[harmonic transition-state theory on optB88-vdW//rev-vdW-DF2] step in which adsorbed RuCl2(CO)3 and adsorbed Si react to give adsorbed RuCl(CO)3 and adsorbed SiCl on Ru(0001) (remark: the same calculation in rev-vdW-DF2 missed its lab check on barriers; only an estimate, as no saddle converged; further bonds break past the saddle): log10 of the forward rate constant in s⁻¹ (200 °C, per site at unit coverages) = 5.6, log10 of the forward rate constant in s⁻¹ (300 °C, per site at unit coverages) = 6.7, log10 of the forward rate constant in s⁻¹ (400 °C, per site at unit coverages) = 7.5, log10 of the backward rate constant in s⁻¹ (300 °C, per site at unit coverages) = 3.4
[harmonic transition-state theory on optB88-vdW//rev-vdW-DF2] scission of surface-bound CCHCO into surface-bound CHC and CO on Mo(110) (remark: the same calculation in rev-vdW-DF2 missed its lab check on barriers): log10 of the forward rate constant in s⁻¹ (200 °C) = 5.7, log10 of the forward rate constant in s⁻¹ (300 °C) = 7.1, log10 of the forward rate constant in s⁻¹ (400 °C) = 8.0, log10 of the backward rate constant in s⁻¹ (300 °C, per site at unit coverages) = 0.5